First-principles data

cobalt manganese boride (CoMn3B2) in Fmm2, #42, on the lattice of PdMn3B2 / r²SCAN-L / density of states N(E) averaged over approximately E_F ± 0.2 eV: 0.798 states/eV per atom / near-E_F spin polarization: -17.27 % / maximum local spin moment: 2.970 μB
MoS3 (molybdenum trisulfide) in Imma, #74, -2% biaxial strain in the (001) plane / r2SCAN / density of states N(E) averaged over approximately E_F ± 0.2 eV: 0.707 states/eV per atom / E_strained − E_unstrained: 8.693 meV/atom / avg. in-plane stress (+ = tension): -3.430 GPa
InP in P4/nmm / HSE06+D3(BJ) (remark: doubtful) / density of states N(E) averaged over approximately E_F ± 0.2 eV: 0.227 states/eV per atom / avg. Fermi velocity v_F: 4.286 10⁵ m/s
Ti-W compound TiW2 in P-3m1, #164 / HSE12+SOC / density of states N(E) averaged over approximately E_F ± 0.2 eV: 0.660 states/eV per atom / avg. Fermi velocity v_F: 4.461 10⁵ m/s